DFT results

## trigonal Sn$_{3}$N$_{2}$ (space group P$\bar{3}$m1, #164), NM calculation
r2SCAN+rVV10 results
density: 7.03 g/cm³
cohesive energy (E$_{coh}$): 3.93 eV atom⁻¹
density of states at the Fermi level: 0.182 per eV per atom

## monoclinic Ag$_{2}$PbCdO$_{4}$ (space group C2/m, #12)
r2SCAN results
density: 7.83 g/cm³
energy relative to the most stable decomposition products: -6 meV/atom
cohesive energy (E$_{coh}$): 3.40 eV atom⁻¹
density of states at the Fermi level: 0.07 per eV per atom

## hexagonal MgRu (space group P6$_{3}$/mmc, #194)
r2SCAN results
remark: the magnetic order is undecided
net spin moment: 0.00 Bohr magnetons per atom

## monoclinic K$_{2}$V$_{2}$S$_{5}$ (space group C2/c, #15), u: 7.0, double counting: following, bands: r2scan, kelvin: 600
r2SCAN+DMFT at 600 K with U = 7 eV results
proportion of states on the magnetic ions at the poorer edge of the DMFT band gap, defined as 0 if the gap is absent or set by a broad band: 0.00 %

## monoclinic Ba$_{8}$V$_{7}$O$_{22}$ (space group C2/m, #12)
r2SCAN+U results
K$_{0}$: 96 GPa

## monoclinic LuGa$_{3}$O$_{6}$ (space group C2/c, #15)
r2SCAN results
E$_{form}$: -2.52 eV atom⁻¹

## OsSbSe (space group P21)
r2SCAN+rVV10 results
net spin moment: 0.00 Bohr magnetons per atom

## tetragonal NaCa$_{2}$Se (space group P4/nmm, #129)
r2SCAN results
density: 2.26 g/cm³
energy relative to the most stable decomposition products: 44 meV/atom
cohesive energy (E$_{coh}$): 3.06 eV atom⁻¹
density of states at the Fermi level: 0.42 per eV per atom

## trigonal MgHfAl (space group P$\bar{3}$1m, #162)
r2SCAN results
atomic volume: 19.8 Å^3/atom

## monoclinic Cu$_{2}$ZnNiO$_{5}$ (space group Cm, #8)
r2SCAN+U results
atomic volume: 9.9 Å^3/atom

## monoclinic Ba$_{3}$B$_{19}$O$_{7}$ (space group C2, #5), (100)-oriented surface
r2SCAN results
VBM depth below vacuum: 5.51 eV

## tetragonal CaCu$_{2}$ZnO$_{4}$ (space group P4$_{2}$/mmc, #131)
a test of r2SCAN's magnetic order (no splitting calculated) results
remark: not an altermagnet
HSE06-calculated average altermagnetic (AM) splitting of opposite-spin bands: 0.000 eV

## orthorhombic CoMnSe$_{3}$ (space group Pmn2$_{1}$, #31)
a learned potential, on a structure that the potential relaxed and DFT didn't results
MLIP-relaxed volume (no DFT relaxation): 18.25 Å^3/atom
E$_{f}$ (MLIP energy and geometry, not DFT-relaxed): -0.568 eV atom⁻¹
MLP-predicted formation energy with respect to competing phases for a structure relaxed by the MLP only, without DFT: 59 meV/atom

## cubic Co$_{5}$Ni$_{3}$ (space group Im$\bar{3}$m, #229)
r2SCAN results
shear modulus μ: 64 GPa
Young's modulus: 172 GPa

## orthorhombic Y$_{2}$Ti$_{2}$Si$_{3}$ (space group Pnma, #62)
r2SCAN results
net spin moment: 0.00 Bohr magnetons per atom

## hexagonal FeRu (space group P6$_{3}$/mmc, #194)
r2SCAN results
density: 10.04 g/cm³
energy relative to the most stable decomposition products: 128 meV/atom
cohesive energy (E$_{coh}$): 5.35 eV atom⁻¹
density of states at the Fermi level: 0.78 per eV per atom

## tetragonal Zr$_{5}$O$_{3}$ (space group I4/mmm, #139)
r2SCAN results
atomic volume: 14.9 Å^3/atom

## PtIn2Te5 (space group P63mc)
r2SCAN+rVV10 results
density: 7.75 g/cm³
energy relative to the most stable decomposition products: 127 meV/atom
cohesive energy (E$_{coh}$): 3.29 eV atom⁻¹
density of states at the Fermi level: 0.29 per eV per atom

## orthorhombic NiFeVO$_{4}$ (space group Imma, #74)
r2SCAN+U results
computed minimum direct band gap: 0.69 eV

## Zn3MoO6 (space group P31m)
r2SCAN results
density: 5.10 g/cm³
cohesive energy (E$_{coh}$): 4.37 eV atom⁻¹

## Mg2Co (space group Fm-3m), j: 0.44, double counting: fixed, bands: pbesol, kelvin: 600
PBEsol+DMFT at 600 K with J = 0.44 eV and a fixed double counting results
proportion of states on the magnetic ions at the poorer edge of the DMFT band gap, defined as 0 if the gap is absent or set by a broad band: 0.00 %

## TiW2O6 (space group Fdd2)
r2SCAN+U results
maximum atomic magnetic moment μ$_{max}$: 0.93 μ_B
saturation magnetic polarisation J$_{s}$: 0.41 T
energy of the lowest non-ferromagnetic order relative to the ferromagnetic state: 3 meV per magnetic atom

## orthorhombic TcNi$_{2}$B$_{2}$ (space group Pmmn, #59), (012)-oriented surface, NM calculation
r2SCAN results
WF: 4.89 eV

## monoclinic Cu$_{2}$RuO$_{6}$ (space group P2/m, #10)
r2SCAN results
maximum atomic magnetic moment μ$_{max}$: 0.66 μ_B
saturation magnetic polarisation J$_{s}$: 0.00 T
absolute spin polarisation at the Fermi level: 0.00 %
energy of the lowest non-ferromagnetic order relative to the ferromagnetic state: -31 meV per magnetic atom